YPdAs2 (space group P4/nmm, No. 129); DFT-PBEsol; C33: 142.9 GPa; C44: 46.93 GPa; Poisson's ratio (Voigt–Reuss–Hill average): 0.306; aggregate compressional wave velocity V_P: 4.511 km/s; aggregate shear-wave velocity V_S: 2.384 km/s; Θ_D (elastic): 297.8 K
ZnSc2GeN4 (space group I-42m, No. 121); DFT-PBEsol; C33: 204.3 GPa; C44: 57.24 GPa; Poisson's ratio (Voigt–Reuss–Hill average): 0.358; aggregate compressional wave velocity V_P: 6.900 km/s; aggregate shear-wave velocity V_S: 3.241 km/s; Θ_D (elastic): 464.6 K
Ir8Si (space group I4/mmm, No. 139); DFT-PBEsol; C33: 521.2 GPa; C44: 183.4 GPa; Poisson's ratio (Voigt–Reuss–Hill average): 0.334; aggregate compressional wave velocity V_P: 5.057 km/s; aggregate shear-wave velocity V_S: 2.528 km/s; Θ_D (elastic): 351.1 K
NbNiAs (space group P-62m, No. 189); DFT-PBEsol; C33: 253.4 GPa; C44: 96.54 GPa; Poisson's ratio (Voigt–Reuss–Hill average): 0.337; aggregate compressional wave velocity V_P: 5.830 km/s; aggregate shear-wave velocity V_S: 2.892 km/s; Θ_D (elastic): 401.7 K
Sc4AuAg2Al (space group R-3m); DFT-PBEsol; C33: 174.7 GPa; C44: 32.44 GPa; Poisson's ratio (Voigt–Reuss–Hill average): 0.335; aggregate compressional wave velocity V_P: 4.612 km/s; aggregate shear-wave velocity V_S: 2.299 km/s; Θ_D (elastic): 286.9 K
CSi3 (space group P-4m2, No. 115); DFT-r2SCAN; C33: 262.3 GPa; C44: 127.4 GPa; Poisson's ratio (Voigt–Reuss–Hill average): 0.205; estimated Vickers hardness (empirical correlation): 14.66 GPa; aggregate compressional wave velocity V_P: 9.811 km/s; aggregate shear-wave velocity V_S: 5.973 km/s
Mg2ZrSnO6 (space group R3, No. 146); DFT-PBEsol; C33: 251.5 GPa; C44: 92.72 GPa; Poisson's ratio (Voigt–Reuss–Hill average): 0.271; aggregate compressional wave velocity V_P: 7.351 km/s; aggregate shear-wave velocity V_S: 4.118 km/s; Θ_D (elastic): 607.5 K
ordered LiMg0.5Cd0.5Bi (space group P-4m2, No. 115); DFT-r2SCAN; C33: 59.26 GPa; C44: 26.12 GPa; Poisson's ratio (Voigt–Reuss–Hill average): 0.239; aggregate compressional wave velocity V_P: 3.329 km/s; aggregate shear-wave velocity V_S: 1.949 km/s; Θ_D (elastic): 216.0 K